HSE06 run on Ba2 Sn1 Te4 (P2₁/c, monoclinic) finished: calculated bandgap energy = 1.38 eV
r2SCAN run on Sc2Pd3In (P-3m1) finished: calculated bandgap energy = 0.00 eV
r2SCAN run on K2 Nb3 O12 Pu1 (R3̄m, rhombohedral) finished: calculated bandgap energy = 1.45 eV
r²SCAN+rVV10 run on Br6 Rb4 Tl1 (P4/mnc, tetragonal) finished: calculated bandgap energy = 0.00 eV
HSE06 run on CuAuIn2Te4 (I-4) finished: calculated bandgap energy = 0.57 eV
r2SCAN run on P1 Pd1 Sr1 (I4₁md, tetragonal) finished: calculated bandgap energy = 0.00 eV
r²SCAN+rVV10 run on Br3 Na1 (Pnma, orthorhombic) finished: calculated bandgap energy = 2.39 eV
HSE06 run on As2 Co1 O7 Zn1 (P2₁/c, monoclinic) finished: calculated bandgap energy = 3.51 eV